| Formula | Symmetry | Case | Method | Remark | Substitution energy [eV] |
|---|---|---|---|---|---|
| tin disulfide | I4$_1$/amd | $\mathrm{Lu_{Sn}}$ center, 1/8 substitution | PET-OMat-S (machine-learned potential) | - | -2.98 |
| NiAu$_2$In | P4/mmm | $\mathrm{Cu_{Au}}$ center, 1/16 substitution | HSE06 hybrid DFT | - | -0.04 |
| Sn5S6Se4 | Cm | Ga substituting for Sn (next to 6 S), 1 in 10 | PET-OMat-S+D3(BJ) (machine-learned potential) | - | 0.42 |
| SrMg5 | P6/mmm | Ba substituting for Sr, 1 in 12 | DFT (PBEsol) | - | -0.11 |
| CsMg$_2$Zn$_2$As$_3$ | P$\bar{4}$m2 | $\mathrm{Ba_{Cs}}$ center, 1/4 substitution | r2SCAN+D4 | - | -0.20 |
| PtPd3Sb | C2/m | In substituting for Pd (next to 6 Pd, 1 Pt and 5 Sb), 1 in 18 | HSE06 hybrid DFT | - | 0.64 |
| kesterite copper zinc germanium sulfide | I$\bar{4}$ | $\mathrm{Sc_{Zn}}$ center, 1/5 substitution | r2SCAN meta-GGA | - | -1.28 |
| Ti$_4$N$_3$ | Cmmm | $\mathrm{Sn_{Ti}}$ center (5-fold site), 1/16 substitution | r2SCAN meta-GGA | - | 6.07 |
| Al$_6$PAs$_5$ | C222 | $\mathrm{Te_{As}}$ center (site 1 of 3), 1/10 substitution | optB86b-vdW | doubtful: it includes the strain energy of another functional's geometry | 1.21 |
| Cd3Hg3S4Se2 | P3m1 | I substituting for Se (next to 4 Cd), 1 in 6 | DFT (PBEsol) | - | 0.47 |
| calcium tellurate | Pbcn | $\mathrm{S_{O}}$ center (next to 2 Te), 1/32 substitution | HSE06 hybrid DFT | doubtful | 3.12 |
| Mo$_2$V$_2$S$_5$Te$_3$ | P3m1 | $\mathrm{Sb_{Te}}$ center (site 1 of 3), 1/9 substitution | r2SCAN meta-GGA | doubtful: it includes the strain energy of another functional's geometry | 0.85 |
| CaSb | P$\bar{6}$2m | $\mathrm{Bi_{Sb}}$ center (site 2 of 2), 1/18 substitution | optB86b-vdW | doubtful: it includes the strain energy of another functional's geometry | 0.33 |
| Ga$_4$Al$_3$P$_7$ | Imm2 | $\mathrm{Pb_{Ga}}$ center (site 2 of 2), 1/8 substitution | HSE06 hybrid DFT | doubtful: it includes the strain energy of another functional's geometry | 2.54 |
| SrMgAlSn$_2$ | I$\bar{4}$m2 | $\mathrm{Ga_{Sn}}$ center, 1/10 substitution | r2SCAN meta-GGA | - | -0.02 |
| Ba3Sr | P-6m2 | Cs substituting for Ba (next to 12 Ba), 1 in 27 | r2SCAN meta-GGA | - | 0.56 |